Computed values

DFT-PBE run on cubic ZrCa6O8 (space group Fm-3m) finished: theoretical VBM–CBM gap = 4.01 eV